Simulation summary

formula  space group  functional  result
Ni$_{3}$Co$_{3}$Fe$_{2}$  Pmmm  EAM (force field)  lowest optical phonon at the zone centre (negative if imaginary) 145.5 cm⁻¹
TaPb$_{2}$ScO$_{6}$  Amm2  r2SCAN  computed smallest direct gap 3.321 eV
PtTe  R-3m  rev-vdW-DF2  density of states within about 0.2 eV of the Fermi level 0.487 states/eV per atom; mean Fermi velocity 7.724 10⁵ m/s
ordered Ge$_{0.2}$Si$_{0.8}$C  R3m  PBEsol  computed band gap 1.63 eV